First-principles data

DFT-PBE gives a neutral Ta_i center in TaSiC2 (P3m1) (36-atom host supercell) an electronic DOS in a window of about ±0.4 eV centered on the Fermi energy of 0.333 states/eV per atom.
DFT-HSE06 gives the (110) surface of zinc-blende InSb (F-43m) (13.8 Å film) an electron affinity (EA) of 3.79 eV. Measurements on the (110) surface of InSb (F-43m) find an electron affinity of 4.59 eV (single crystal, (110) face, photoelectric threshold minus gap).
DFT-PBE predicts that the LaRbCl4(11-20) surface (R-3m) (film thickness 10.2 Å) has a mean nearest-neighbor separation of 2.878 angstrom, a slab thickness d between the centres of the outermost atoms of 8.307 angstrom and a shortest interatomic distance d_min of 2.730 angstrom.
PW91 predicts that the AuCu3-type Sn3Y(111) surface (Pm-3m) (film thickness 8.1 Å) has a workfunction of 4.04 eV.
DFT-PBE gives a C_N center in δ′-dititanium nitride (substitution level 1/10) a unit-cell parameter a of 4.157 angstrom, a c-axis lattice parameter of 8.887 angstrom, an average of the 6 shortest interatomic distances from the doping site of 2.088 angstrom and a ΔV/V (per-atom volumes) of 0.594 %.
DFT-PBEsol gives a Ge_Si center (next to 2 Co, 2 Ni and 6 Si) in Ni3CoSi8 (Cmmm) (substitution level 1/16) a unit-cell parameter a of 7.611 angstrom, a b-axis length of 10.74 angstrom, a c-axis lattice parameter of 3.801 angstrom, an average of the 10 shortest interatomic distances from the doping site of 2.556 angstrom and a ΔV/V (per-atom volumes) of 1.145 %.
SevenNet-l3i5 (machine-learned potential) gives D022 titanium trialuminide a heat of formation of -0.43 eV/atom. Experiment gives it a formation enthalpy of -142.3 kJ/mol (γ).
DFT-PBE predicts that the ordered Hf0.5Zr0.5C(11-20) surface (R-3m) (film thickness 6.6 Å) (remark: doubtful: it includes the strain energy of another functional's geometry) has a surface energy of 3.36 J/m^2.
DFT-PBE predicts that the (001) surface of rock-salt LiCl (Fm-3m) (10.2 Å film) has an electron affinity (EA) of 1.15 eV.
revPBE gives the ordered In0.5Al0.5P0.5Sb0.5(11-20) surface (R3m) (film thickness 8.5 Å) (remark: doubtful: it includes the strain energy of another functional's geometry) a surface energy of 0.21 J/m^2.
PBE+D3(BJ) gives a freestanding sheet of 2H-stannic sulfide (1L nanosheet) an electron affinity (EA) of 5.17 eV. Measurements on SnS2 (P-3m1) find an electron affinity of 4.16 eV (single crystal, 300 K, slight surface contamination, possible band bending, XPS and IPES).
PBE+D3(BJ) gives a freestanding sheet of ordered GaTe0.5Se0.5 (R3m) (3-layer) a mean nearest-neighbor separation of 2.518 angstrom, a vertical height h between the lowest and highest atoms of 21.18 angstrom and an average interlayer distance d of 8.136 angstrom.
HSE06@PBE gives the GaCsS2-mC16(001) surface (C2/c) (film thickness 11.0 Å) a calculated minimum direct band gap of 3.823 eV.
DFT-PBE predicts that YInGa2Al4O12 (R3) (remark: doubtful) has a hole eff. mass (directional harmonic avg.) of 2.622 mₑ.
DFT-PBE gives Sr7CaIn2Bi2 (Fmm2) a cell volume per atom of 40.5 Å^3/atom.
DFT-PBE predicts that the indium(II) telluride-II(001) surface (film thickness 6.3 Å) has a surface energy of 0.10 J/m^2.
DFT-PBEsol predicts that Cu2Sb-type manganese aluminum germanide has an electronic DOS in a window of about ±0.2 eV centered on the Fermi energy of 0.563 states/eV per atom, a spin polarization ratio near the Fermi energy of -36.10 % and a largest on-site spin moment of 1.818 μ_B. When it is measured, the ordered moment is 1.7 μB (Cu2Sb type, for Mn, M(I) site).
DFT-PBEsol gives MnLi3O2F2 (Cmmm) a largest on-site spin moment of 3.480 μ_B.
PET-OMat-S (machine-learned potential) gives the fcc cobalt metal(111) surface (film thickness 6.1 Å) a surface energy of 2.10 J/m^2. Experimentally, Co (Fm-3m) has a mean surface energy of 1.95 J/m² (solid-vapour, near melting point).
WC gives ordered Li2Hf0.5Zr0.5O3 (C2) (remark: doubtful: it includes the strain energy of another functional's geometry) a heat of formation of -2.82 eV/atom.
PET-OMat-S (machine-learned potential) gives ordered KBr0.25Cl0.75 (Im-3m) a cell volume per atom of 29.5 Å^3/atom.
DFT-PBEsol gives a (001) film of Co2CuAl (about 8 Å thick (on the ordered crystal's own axes), with Zn for the outermost Al) a net magnetic moment μ of 0.66 μ_B/atom.
DFT-r2SCAN gives InLu3N4 (C2/m) a calculated widest DOS gap near the Fermi level EF of 1.247 eV and a calculated E_LUMO − E_HOMO of 1.247 eV.
DFT-r2SCAN gives SiC3 (Cm) a cell volume per atom of 8.5 Å^3/atom.